a-SiO2 slab with 4.1 surface OH per nm², reaction O-H* + AlCl3 → O-AlCl2* + HCl at a full inhibitor layer of (dimethylamino)trimethylsilane (bound by SiMe3(NMe2) + H* → SiC3H9* + C2H7N; 2.8 per nm²), less one molecule per cell,, 1.45 nm² cell / r2SCAN+rVV10 (remark: not checked against measurements; one patch of a glass that a learned potential made; the slab has a lower form) / transition-state energy (relative to the separated reactants): -0.87 eV / activation barrier (from the adsorbed state): 0.63 eV / shift of the transition-state energy by the inhibitor (inhibited less uninhibited surface, each at its best site): 0.33 eV / reaction energy (from the separated reactants to the adsorbed products): -1.35 eV / reaction energy (from the separated reactants to the separated products): -0.97 eV